crystal	symmetry	case	theory	remark	result
MgV4O10	P-1	-	HSE06	-	theoretical direct gap Eg^dir 2.68 eV
(100)-oriented CdP4 surface	P2_1/c	-	r2SCAN	-	r2SCAN E_ads(CH4, molecular) -0.12 eV
NiRu	P4/mmm	-	r2SCAN	-	modulus of rigidity (G) 128 GPa; Young's modulus (Y) 333 GPa
(031)-oriented Sr3Ir surface	Pnma	-	r²SCAN+rVV10	-	work function φ 2.76 eV
CuAlTeS	I212121	-	r²SCAN+rVV10	-	modulus of rigidity (G) 30 GPa; Young's modulus (Y) 80 GPa
Y3Cu2Ga	P2_1/m	-	r²SCAN+rVV10	-	V/N 21.9 Å^3/atom
ordered In0.5Al0.5Sb	P-4m2	-	HSE06+D3	-	magnetization M 0.00 Bohr magnetons per atom
CoPSe	Pbca	-	r²SCAN+rVV10	-	theoretical bandgap 0.85 eV
AgZn2GaS4	I-4	neutral silver-site vacancy (V_{Ag}), Ag-rich chemical potentials	r2SCAN	-	formation energy E_f 1.11 eV
MnSnI4	C2/m	(100) surface	r²SCAN+rVV10	-	surface energy σ 0.10 J/m^2
Sr5Fe5O14	C2/m	-	r2SCAN	-	V/N 11.9 Å^3/atom
Zr2CoAs	P21/m	(10-1) surface	r2SCAN	on (10−1), nearest to Zr	DFT-r2SCAN reaction barrier for H2 dissociation from the adsorbed molecular precursor 0.06 eV; r2SCAN TS energy for H2 dissociation relative to the gas-phase molecule and clean surface -0.21 eV
SrCa7Mg4O12	P3m1	(10-12) surface	r2SCAN	-	surface energy σ 1.21 J/m^2
MgV47N24	Cm	(021) surface	r2SCAN	-	surface energy σ 2.77 J/m^2
Mn5Fe	Cmmm	-	r2SCAN	-	compression modulus 92 GPa
ordered Hg0.25Zn0.75S	I-42m	-	HSE06	-	theoretical bandgap 2.42 eV
(001)-oriented ThOSe surface	P4/nmm	-	HSE06, as a correction to r²SCAN+rVV10	-	HSE06 ionisation potential (IP) 6.42 eV; HSE06 electron affinity 4.88 eV
NaSrSnNbO6	F-43m	-	G₀W₀@r²SCAN (with r²SCAN's spin-orbit coupling added)	-	theoretical lowest direct energy gap at the G0W0 level including spin–orbit interaction 5.48 eV; theoretical difference between the direct and fundamental band gaps (G0W0+SOC) 0.00 eV
CuGe2N3	Cmc21	-	r2SCAN	-	E_f -0.02 eV atom⁻¹
Ti2TcFe	Fm-3m	-	r2SCAN	-	compression modulus 170 GPa
Fe3TiO6	P1	-	r²SCAN+U	-	modulus of rigidity (G) 75 GPa; Young's modulus (Y) 200 GPa
HfSnO4	P2/c	-	r2SCAN	-	self-trapping energy of the hole polaron 0.69 eV; depth of the in-gap state of the self-trapped hole 1.89 eV; energy level above the VBM of a hole self-trapped on O 1.89 eV
(0001)-oriented Y3PtAg2 surface	P-3m1	-	r2SCAN	-	surface energy σ 1.08 J/m^2
BiScS3	R3c	(01-12) surface	r2SCAN	-	surface energy σ 0.39 J/m^2